DFT results

formula & symmetry & system & functional & remark & result \\
\hline
Ga3N2P & No. 36 & - & TASK & - & computed energy band gap 2.98 eV \\
Ni3O4 & I41/amd & B substituting for O, 1 in 16 & DFT-r2SCAN & - & electronic DOS in a window of about ±0.4 eV centered on the Fermi energy 0.238 states/eV per atom; spin polarization near the Fermi level 11.42 %; net spin magnetic moment per cell 21 Bohr magnetons; maximum atom-resolved spin moment 1.835 Bohr magnetons \\
PbMn2O6 (11-20) surface & No. 162 & 4.9 Å thick film & HSE12s & not the ground state & computed energy band gap 1.81 eV \\
In2AlAs2Sb & Cm & (010) surface, 8.6 Å film & DFT-r2SCAN & - & computed energy band gap 1.34 eV \\
EuCuGa3 & No. 107 & - & PBEsol+SOC & not the ground state & electronic DOS in a window of about ±0.4 eV centered on the Fermi energy 1.250 states/eV per atom; maximum atom-resolved spin moment 6.421 Bohr magnetons; maximum absolute site-resolved orbital moment m_orb 0.494 Bohr magnetons \\
Ba4Bi2O & No. 11 & neutral Bi monovacancy (8-fold site), 28-site supercell & r2SCAN+D3(BJ) & - & net spin magnetic moment per cell 1 Bohr magnetons \\
Li2SnS2Se & No. 36 & - & PBEsol+D3 & doubtful: it includes the strain energy of another functional's geometry & ΔHf -0.94 eV/atom \\
RuPt2 & No. 139 & neutral Ru antisite on the Pt site, 27-atom simulation cell, Ru-rich chemical potentials & DFT-r2SCAN & - & defect formation enthalpy ΔHf -0.16 eV \\
Sr2MgSn (110) surface & No. 225 & 14.2 Å thick film & rev-vdW-DF2 & doubtful: it includes the strain energy of another functional's geometry & surface energy 0.59 J m-2 \\
Cd2Hg2SSe3 & No. 160 & Te incorporated on the Se sublattice (next to 3 Cd and 1 Hg), substitution level 1/12 & DFT-r2SCAN & - & substitutional energy 0.45 eV \\
MnAuO3 (100) surface & No. 11 & 8.9 Å thick film & DFT-HSE06 & not the ground state & computed energy band gap 0.46 eV \\
MoCo3Si5 & No. 119 & Ir incorporated on the Co sublattice (next to 8 Si), substitution level 1/12 & DFT-PBEsol & - & substitutional energy 0.10 eV \\
Ba3Sr2CaPd3Ag3 & C2 & - & DFT-PBEsol & - & ΔHf -0.39 eV/atom \\
BaCu2P4 & Fddd & (010) surface, 12.6 Å film & DFT-PBEsol & - & work function 3.70 eV \\
Mg2Sc2Co & No. 139 & - & DFT-r2SCAN & - & a-axis length 3.214 angstrom; length of lattice vector c 19.60 angstrom; density ρ 3.240 g/cc; mean nearest-neighbor separation 2.879 angstrom; minimum distance between any two atoms 2.725 angstrom \\
InAlSe2 (010) surface & No. 2 & 15.1 Å thick film & DFT-HSE06 & - & computed Eg^dir 1.905 eV \\
TiTaRu2 & No. 65 & Hf incorporated on the Ti sublattice (site 2 of 2), substitution level 1/6 & PET-MAD-S 1.6 (machine-learned potential) & - & substitutional energy 0.07 eV \\
MoAl & No. 129 & - & HISS & - & electronic DOS in a window of about ±0.4 eV centered on the Fermi energy 0.325 states/eV per atom; modulus of rigidity (Hill average) 127.3 GPa; VRH Young's modulus 313.0 GPa; c11 356.7 GPa; c12 96.34 GPa; c13 134.0 GPa \\
ScTi2Fe3 & No. 123 & - & DFT-PBEsol & - & ΔHf -0.35 eV/atom \\
SrCaSi & F-43m & (110) surface, 12.9 Å film & DFT-r2SCAN & - & surface energy 0.70 J m-2 \\
La3MoO6 & R-3 & neutral O vacancy (next to 1 Mo), 40-atom cell & DFT-PBEsol & not the ground state & net spin magnetic moment per cell 12 Bohr magnetons; maximum atom-resolved spin moment 1.851 Bohr magnetons \\
HfZr3S4Se4 & No. 1 & neutral Zr monovacancy (site 3 of 3), 24 atoms per supercell, pure elements as reference & HSE06+D3(BJ) & doubtful: it includes the strain energy of another functional's geometry & defect formation enthalpy ΔHf 7.40 eV \\
Pb5Se4Te & No. 139 & - & DFT-HSE06 & - & computed Eg^dir 0.672 eV \\
InGaBAs3 & Imm2 & - & GW (G0W0@r2SCAN) & - & computed largest Eg near the Fermi energy 0.460 eV; computed gap between the highest occupied and lowest unoccupied levels 0.460 eV \\